r²SCAN predicts that a phosphorus interstitial defect in Zr10Si3Sb3 [P-62m] has an E_bind (single P interstitial) of 3.73 eV, a volume occupied by a single inserted P atom of 8.6 Å3 and a P-induced change in net cell magnetic moment (one atom added) of 0.00 μ_B.
r2SCAN, against HSE06's band edges predicts that interstitial Ag in Bi2O2S [Pnnm] has a deepest defect transition level, from the nearer of the VBM and CBM of 0.17 eV.
derived from HSE06, and from the study of self-trapping (r2SCAN, with the carrier's self-interaction removed), with any spin-orbit correction predicts that Ca3Zr2O7 [Cmc21] has a computed band gap (including any spin-orbit correction) minus the self-trapped electron level depth of 4.73 eV.
r²SCAN predicts that the gadolinium iron antimonide Gd6FeSb2 [P-62m] has a rigidity modulus of 32 GPa and an E of 81 GPa.
HSE gives Nb2O2(Se2O5)(SeO3)2 [Pc] a formation enthalpy of -1.44 eV atom⁻¹.
RPBE predicts that a (20-1)-oriented surface of zirconium molybdenum antimonide ZrMoSb4 [Cm] (slab: large) has a *OH adsorption energy ΔE from RPBE of -0.64 eV.
a hydrogen-like model (on r2SCAN's band mass) predicts that a magnesium interstitial defect in ordered Ga0.5Al0.5Sb0.5As0.5 [R3m] (remark: a hydrogen-like estimate) has a donor ionization energy of 0.01 eV and a deepest defect transition level, from the nearer of the VBM and CBM of 0.04 eV.
r²SCAN gives a (100)-oriented SrPbGeO5 surface [C2/c] an ionization potential (IP) of 6.56 eV.
r2SCAN+rVV10 predicts that zinc-blende GaSb [F-43m] (no spin) has a volume of 28.4 Å³ per atom.
r²SCAN gives intermetallic Mn5Fe3 [Cmmm] a lowest formation energy of an A_B + B_A antisite defect pair of 0.14 eV.
r2SCAN+rVV10 with the RPA's correction predicts that a neutral cadmium monovacancy in ordered CdSnAs0.5P1.5 [C2] has a RPA-corrected cadmium vacancy formation energy of 2.77 eV.
r2SCAN, over all directions predicts that ordered Mg0.5Cd0.5Te [P-4m2] has an electron band mass of 0.17 m0.